Relaxed structures from a DFT study of Cu on In's site at the P core of the Lomer edge dislocation in InP (F-43m)

They can include metastable forms and reference structures, such as a clean host or a free molecule. Learned potentials proposed many of the starting structures, and made any amorphous part.

The defect in the dipole's cell (CuIn279P280), relaxed in r2SCAN:
560
Lattice="20.6708 -20.9767 -2.0937 20.6722 20.9767 2.0832 0 0 16.707" pbc="T T T"
In 20.696 -18.758 -0.005
P 22.857 -17.255 -0.007
P 18.72 -17.21 -0.006
In 21.253 -12.773 -0.008
In 25.393 -12.799 -0.008
In 17.196 -12.655 -0.007
In 13.103 -12.484 -0.023
P 23.34 -11.262 -0.008
P 27.551 -11.344 -0.008
P 19.27 -11.204 -0.006
P 11.018 -11.095 -0.003
P 15.207 -11.123 -0.013
In 8.947 -6.933 -0.002
In 13.096 -6.934 -0.004
In 17.187 -6.834 -0.004
In 21.203 -6.739 -0.006
In 25.363 -6.726 -0.008
In 29.584 -6.642 -0.008
In 33.801 -6.644 -0.01
P 11.022 -5.548 -0.002
P 6.942 -5.428 -0.002
P 15.101 -5.43 -0.004
P 19.12 -5.227 -0.006
P 23.235 -5.222 -0.007
P 27.418 -5.167 -0.011
P 35.973 -5.173 -0.01
P 31.694 -5.056 -0.01
In 9.542 -1.364 -0.001
In 12.505 -1.364 -0.002
In 1.568 -0.759 -0.002
In 5.728 -0.831 -0.002
In 16.321 -0.831 -0.005
In 20.482 -0.759 -0.009
In 24.706 -0.718 -0.014
In 38.69 -0.728 -0.013
In 29.036 -0.575 -0.011
In 34.389 -0.636 -0.011
In 29.918 2.722 2.001
P 20.226 -20.205 2.083
In 23.119 -15.779 2.082
In 18.995 -15.744 2.082
P 25.279 -14.31 2.079
P 21.104 -14.247 2.082
P 17.108 -14.085 2.083
In 19.29 -9.756 2.081
In 23.362 -9.756 2.08
In 27.548 -9.79 2.08
In 11.021 -9.701 2.087
In 15.209 -9.717 2.076
P 8.92 -8.329 2.087
P 13.122 -8.329 2.086
P 17.256 -8.262 2.08
P 25.449 -8.251 2.079
P 21.307 -8.22 2.082
P 29.621 -8.202 2.079
In 11.023 -4.193 2.113
In 7.046 -4.015 2.084
In 14.999 -4.015 2.081
In 18.901 -3.764 2.083
In 23.025 -3.731 2.08
In 36.119 -3.658 2.078
In 27.279 -3.644 2.073
In 31.686 -3.503 2.081
P 9.102 -2.602 2.143
P 12.943 -2.603 2.143
P 5.26 -2.264 2.086
P 16.786 -2.266 2.083
P 20.879 -2.217 2.081
P 25.052 -2.2 2.076
P 38.34 -2.204 2.076
P 29.378 -2.099 2.069
P 34.019 -2.117 2.079
In 8.525 2.024 2.098
In 13.524 2.023 2.097
In 4.212 2.193 2.092
In 17.836 2.193 2.089
In 22.025 2.219 2.084
In 26.125 2.257 2.074
In 37.269 2.251 2.076
In 33.447 2.755 2.06
P 11.023 3.229 2.09
P 6.469 3.612 2.083
P 15.578 3.611 2.08
P 19.86 3.72 2.083
P 23.996 3.768 2.08
P 27.827 4.076 2.064
P 35.561 4.067 2.076
P 31.674 4.47 2.066
In 8.944 8.022 2.086
In 13.104 8.02 2.085
In 17.327 8.175 2.082
In 21.467 8.201 2.079
In 25.525 8.309 2.069
In 29.583 8.522 2.081
P 11.024 9.613 2.085
P 15.168 9.631 2.083
P 19.378 9.712 2.082
P 23.451 9.768 2.078
P 27.485 9.879 2.083
In 25.526 14.147 2.081
In 17.358 14.244 2.083
In 21.516 14.236 2.082
P 19.483 15.754 2.083
P 23.594 15.755 2.082
In 20.696 -18.759 4.171
P 22.855 -17.254 4.171
P 18.722 -17.208 4.171
In 21.257 -12.771 4.17
In 25.394 -12.799 4.168
In 17.201 -12.654 4.171
In 13.123 -12.462 4.173
P 23.343 -11.26 4.169
P 27.551 -11.342 4.169
P 19.274 -11.202 4.171
P 11.019 -11.099 4.175
P 15.223 -11.107 4.173
In 8.939 -6.936 4.18
In 13.106 -6.935 4.18
In 17.183 -6.841 4.17
In 21.202 -6.739 4.17
In 25.362 -6.727 4.167
In 29.583 -6.645 4.168
In 33.803 -6.648 4.167
P 11.023 -5.569 4.202
P 6.938 -5.428 4.174
P 15.107 -5.428 4.172
P 19.118 -5.232 4.17
P 23.236 -5.222 4.168
P 27.418 -5.167 4.164
P 35.973 -5.174 4.167
P 31.695 -5.061 4.167
In 9.656 -1.193 4.215
In 12.39 -1.194 4.215
In 1.561 -0.761 4.177
In 5.717 -0.835 4.183
In 16.33 -0.838 4.18
In 20.487 -0.763 4.172
In 24.702 -0.731 4.167
In 38.692 -0.733 4.166
In 28.988 -0.642 4.166
In 34.402 -0.643 4.165
P 7.931 0.63 4.178
P 14.116 0.629 4.177
P 3.75 0.745 4.177
P 18.296 0.744 4.173
P 22.491 0.769 4.171
P 26.71 0.831 4.168
P 36.681 0.829 4.166
P 30.572 1.391 4.151
P 32.804 1.383 4.164
In 11.023 4.825 4.182
In 6.656 5.111 4.173
In 15.391 5.109 4.171
In 19.6 5.197 4.171
In 23.722 5.23 4.168
In 27.704 5.492 4.155
In 35.678 5.5 4.164
In 31.684 5.808 4.157
P 8.919 6.453 4.175
P 13.127 6.452 4.174
P 17.438 6.665 4.17
P 21.612 6.728 4.17
P 25.607 6.892 4.168
P 29.588 7.135 4.17
P 33.786 7.128 4.165
In 11.023 11.178 4.174
In 15.17 11.184 4.171
In 19.357 11.216 4.17
In 23.427 11.216 4.165
In 27.494 11.276 4.17
P 17.269 12.722 4.171
P 25.448 12.729 4.169
P 13.097 12.773 4.172
P 21.41 12.755 4.169
In 19.698 17.241 4.171
In 23.816 17.217 4.17
P 21.838 18.763 4.17
P 20.225 -20.205 6.259
In 23.117 -15.778 6.259
In 18.994 -15.744 6.26
P 25.275 -14.307 6.258
P 21.103 -14.246 6.259
P 17.108 -14.085 6.26
In 19.291 -9.755 6.26
In 23.363 -9.756 6.259
In 27.547 -9.79 6.258
In 11.022 -9.698 6.262
In 15.212 -9.718 6.271
P 8.917 -8.333 6.267
P 13.126 -8.333 6.267
P 17.258 -8.261 6.262
P 21.309 -8.219 6.259
P 25.45 -8.249 6.258
P 29.62 -8.203 6.257
In 11.022 -4.131 6.269
In 7.056 -4.012 6.264
In 14.99 -4.013 6.264
In 18.904 -3.766 6.26
In 23.025 -3.736 6.259
In 27.271 -3.658 6.257
In 36.118 -3.659 6.255
In 31.69 -3.509 6.257
P 9.073 -2.581 6.27
P 12.972 -2.582 6.27
P 5.252 -2.274 6.265
P 16.794 -2.276 6.263
P 20.884 -2.221 6.259
P 25.052 -2.204 6.258
P 38.338 -2.206 6.254
P 29.37 -2.114 6.257
P 34.018 -2.115 6.256
In 8.505 2.026 6.269
In 13.543 2.025 6.267
In 4.207 2.191 6.266
In 17.841 2.19 6.262
In 22.024 2.216 6.26
In 26.117 2.249 6.258
In 37.274 2.251 6.255
In 29.916 2.751 6.257
In 33.461 2.755 6.257
P 11.023 3.219 6.263
P 6.457 3.62 6.264
P 15.589 3.619 6.262
P 19.863 3.722 6.26
P 23.995 3.767 6.259
P 27.814 4.076 6.257
P 35.569 4.071 6.256
P 31.688 4.472 6.257
In 8.943 8.022 6.264
In 13.103 8.021 6.263
In 17.323 8.176 6.259
In 21.461 8.203 6.259
In 25.513 8.32 6.257
In 29.582 8.519 6.257
P 11.023 9.613 6.262
P 15.166 9.633 6.261
P 19.374 9.715 6.259
P 23.441 9.775 6.257
P 27.484 9.877 6.258
In 25.525 14.148 6.257
In 17.359 14.243 6.26
In 21.516 14.233 6.259
P 19.483 15.752 6.259
P 23.591 15.755 6.258
In 20.692 -18.758 8.347
P 22.853 -17.254 8.347
P 18.718 -17.209 8.348
In 21.253 -12.771 8.349
In 25.392 -12.799 8.349
P 23.341 -11.26 8.348
P 27.55 -11.343 8.346
P 19.27 -11.202 8.35
In 8.946 -6.923 8.35
In 17.188 -6.835 8.349
In 21.205 -6.739 8.348
In 25.364 -6.727 8.348
In 29.583 -6.645 8.346
In 33.803 -6.648 8.345
P 11.021 -5.545 8.348
P 15.11 -5.433 8.35
P 19.124 -5.23 8.349
P 23.239 -5.222 8.349
P 35.972 -5.174 8.344
P 31.695 -5.061 8.346
In 16.327 -0.837 8.349
In 20.487 -0.764 8.348
In 24.703 -0.731 8.35
In 38.691 -0.733 8.344
In 28.988 -0.642 8.348
In 34.402 -0.643 8.346
P 14.11 0.623 8.35
P 18.297 0.741 8.348
P 22.492 0.769 8.347
P 26.71 0.831 8.348
P 36.681 0.828 8.343
P 32.804 1.383 8.35
In 15.395 5.115 8.35
In 19.601 5.197 8.349
In 23.723 5.231 8.349
In 35.678 5.5 8.348
P 17.441 6.669 8.349
P 21.614 6.73 8.348
P 25.606 6.892 8.347
P 29.587 7.135 8.345
P 33.786 7.129 8.347
In 19.356 11.216 8.35
In 23.426 11.216 8.35
In 27.49 11.274 8.347
P 17.269 12.722 8.349
P 25.446 12.729 8.345
P 21.408 12.755 8.349
In 19.695 17.239 8.348
In 23.812 17.215 8.349
P 21.832 18.76 8.348
In 17.198 -12.656 8.351
In 13.103 -12.482 8.369
P 11.018 -11.094 8.35
P 15.209 -11.125 8.358
In 13.097 -6.923 8.35
P 6.933 -5.431 8.35
P 27.419 -5.167 8.351
In 9.653 -1.215 8.35
In 12.393 -1.215 8.35
In 1.561 -0.761 8.353
In 5.72 -0.836 8.351
P 7.936 0.624 8.351
P 3.75 0.743 8.352
P 30.572 1.391 8.362
In 11.023 4.819 8.351
In 6.652 5.116 8.352
In 27.704 5.493 8.36
In 31.684 5.808 8.356
P 8.919 6.452 8.351
P 13.127 6.451 8.35
In 11.023 11.177 8.351
In 15.171 11.184 8.35
P 13.097 12.772 8.35
P 20.221 -20.205 10.435
In 23.112 -15.779 10.437
In 18.983 -15.746 10.439
P 25.275 -14.312 10.437
P 21.096 -14.249 10.437
P 17.096 -14.087 10.44
In 19.291 -9.755 10.438
In 23.363 -9.756 10.436
In 27.548 -9.79 10.435
In 11.018 -9.696 10.439
In 15.215 -9.709 10.435
P 8.915 -8.33 10.433
P 13.124 -8.331 10.433
P 17.262 -8.256 10.438
P 25.45 -8.251 10.436
P 21.309 -8.219 10.437
P 29.621 -8.202 10.435
In 11.022 -4.135 10.429
In 7.057 -4.011 10.436
In 14.99 -4.012 10.436
In 18.907 -3.762 10.436
In 23.029 -3.732 10.437
In 36.117 -3.658 10.433
In 27.281 -3.644 10.441
In 31.686 -3.502 10.432
P 9.076 -2.581 10.431
P 12.97 -2.583 10.43
P 5.253 -2.273 10.438
P 16.794 -2.275 10.436
P 20.887 -2.218 10.439
P 25.056 -2.2 10.441
P 38.336 -2.204 10.434
P 29.379 -2.099 10.445
P 34.018 -2.116 10.433
In 8.504 2.026 10.433
In 13.545 2.025 10.432
In 4.205 2.192 10.439
In 17.843 2.191 10.434
In 22.028 2.218 10.435
In 26.126 2.257 10.442
In 37.268 2.251 10.433
P 11.023 3.219 10.438
P 6.456 3.62 10.439
P 15.591 3.619 10.437
P 19.865 3.722 10.437
P 23.998 3.769 10.438
P 35.561 4.068 10.435
P 31.674 4.47 10.447
In 8.943 8.021 10.439
In 13.105 8.02 10.438
In 17.327 8.174 10.441
In 21.467 8.202 10.439
In 25.522 8.308 10.447
In 29.583 8.524 10.433
P 11.024 9.612 10.439
P 15.169 9.632 10.439
P 19.378 9.713 10.439
P 23.45 9.77 10.439
P 27.482 9.876 10.433
In 25.525 14.146 10.435
In 17.358 14.243 10.438
In 21.514 14.236 10.436
P 19.48 15.753 10.437
P 23.59 15.752 10.436
In 29.917 2.722 10.512
In 33.447 2.755 10.454
P 27.827 4.077 10.45
In 20.669 -18.756 12.524
P 22.841 -17.257 12.524
P 18.683 -17.211 12.525
In 21.254 -12.772 12.525
In 25.393 -12.799 12.524
In 17.198 -12.654 12.526
In 13.118 -12.462 12.526
P 23.341 -11.261 12.524
P 27.551 -11.344 12.523
P 19.271 -11.203 12.526
P 11.017 -11.094 12.526
P 15.219 -11.108 12.526
In 8.938 -6.934 12.522
In 13.104 -6.934 12.521
In 17.186 -6.834 12.528
In 21.203 -6.738 12.525
In 25.364 -6.726 12.524
In 29.585 -6.642 12.522
In 33.8 -6.644 12.522
P 11.021 -5.567 12.5
P 6.938 -5.426 12.528
P 15.106 -5.428 12.527
P 19.121 -5.228 12.525
P 23.237 -5.222 12.525
P 27.419 -5.167 12.526
P 35.972 -5.173 12.521
P 31.694 -5.056 12.523
In 9.656 -1.195 12.488
In 12.392 -1.196 12.488
In 1.558 -0.759 12.528
In 5.716 -0.835 12.521
In 16.333 -0.836 12.519
In 20.491 -0.757 12.526
In 24.71 -0.718 12.53
In 38.686 -0.728 12.523
In 29.037 -0.575 12.526
In 34.388 -0.636 12.523
P 7.932 0.629 12.524
P 14.116 0.627 12.522
P 3.748 0.745 12.528
P 18.3 0.744 12.523
P 22.499 0.771 12.522
P 26.719 0.828 12.519
P 36.672 0.827 12.519
P 32.765 1.361 12.517
In 11.025 4.825 12.519
In 6.653 5.11 12.53
In 15.398 5.108 12.529
In 19.613 5.194 12.529
In 23.743 5.23 12.534
In 35.666 5.497 12.527
P 8.918 6.452 12.527
P 13.131 6.451 12.527
P 17.446 6.662 12.529
P 21.626 6.725 12.527
P 25.635 6.877 12.534
P 29.578 7.143 12.516
P 33.75 7.097 12.542
In 11.023 11.178 12.527
In 15.17 11.185 12.527
In 19.356 11.217 12.526
In 23.426 11.22 12.525
In 27.492 11.273 12.522
P 17.269 12.722 12.526
P 25.448 12.729 12.524
P 13.097 12.773 12.528
P 21.408 12.757 12.525
In 19.694 17.241 12.525
In 23.812 17.216 12.523
P 21.832 18.761 12.525
In 27.728 5.452 12.59
In 31.642 5.765 12.579
P 30.541 1.488 12.674
P 20.229 -20.205 14.614
In 23.113 -15.78 14.611
In 18.984 -15.745 14.611
P 21.096 -14.25 14.612
P 25.275 -14.312 14.611
P 17.096 -14.087 14.612
In 19.291 -9.755 14.614
In 23.363 -9.756 14.612
In 27.548 -9.789 14.611
In 11.018 -9.7 14.614
In 15.212 -9.709 14.615
P 8.919 -8.327 14.615
P 13.12 -8.328 14.613
P 17.26 -8.256 14.615
P 25.449 -8.251 14.611
P 21.308 -8.219 14.613
P 29.621 -8.201 14.611
In 11.023 -4.193 14.59
In 7.046 -4.015 14.619
In 15 -4.015 14.618
In 18.902 -3.763 14.613
In 23.026 -3.732 14.612
In 36.115 -3.656 14.609
In 27.286 -3.638 14.611
In 31.673 -3.494 14.61
P 9.103 -2.601 14.562
P 12.943 -2.603 14.561
P 5.261 -2.263 14.617
P 16.786 -2.266 14.615
P 20.88 -2.218 14.613
P 25.052 -2.203 14.612
P 38.339 -2.206 14.608
P 29.373 -2.091 14.611
P 34.016 -2.117 14.609
In 8.523 2.024 14.604
In 13.535 2.023 14.602
In 4.202 2.195 14.612
In 17.866 2.195 14.609
In 22.099 2.226 14.612
In 26.3 2.295 14.612
In 37.211 2.266 14.608
Cu 29.951 2.647 14.61
In 33.352 2.736 14.61
P 11.027 3.228 14.61
P 6.464 3.611 14.62
P 15.595 3.608 14.618
P 19.905 3.716 14.613
P 24.099 3.766 14.613
P 28.15 4 14.611
P 35.475 4.069 14.609
P 31.441 4.335 14.61
In 8.944 8.022 14.615
In 13.104 8.021 14.614
In 17.327 8.175 14.615
In 21.465 8.202 14.613
In 25.516 8.318 14.612
In 29.582 8.518 14.61
P 11.024 9.613 14.615
P 15.168 9.632 14.615
P 19.377 9.713 14.614
P 23.445 9.775 14.613
P 27.484 9.879 14.611
In 25.527 14.147 14.613
In 17.358 14.245 14.614
In 21.516 14.236 14.613
P 19.482 15.754 14.614
P 23.593 15.754 14.613
P 30.541 1.488 16.546
In 27.729 5.452 16.632
In 31.643 5.764 16.641
P 7.995 0.615 16.705
P 14.053 0.614 16.704
P 18.286 0.749 16.703
P 3.763 0.751 16.706
P 22.49 0.77 16.704
P 26.716 0.827 16.704
P 36.675 0.826 16.698
P 32.765 1.361 16.703
In 11.025 4.825 16.703
In 6.654 5.113 16.704
In 15.397 5.111 16.701
In 19.612 5.193 16.698
In 23.743 5.23 16.691
In 35.666 5.497 16.692
P 8.92 6.453 16.704
P 13.13 6.451 16.703
P 17.446 6.662 16.701
P 21.626 6.724 16.699
P 25.636 6.877 16.69
P 29.579 7.143 16.705
P 33.75 7.097 16.677
In 11.023 11.179 16.704
In 15.17 11.185 16.703
In 19.357 11.217 16.702
In 23.426 11.219 16.701
In 27.495 11.274 16.7
P 17.269 12.722 16.702
P 25.449 12.728 16.701
P 13.097 12.774 16.703
P 21.409 12.758 16.701
In 19.698 17.241 16.702
In 23.817 17.216 16.7
P 21.838 18.762 16.701
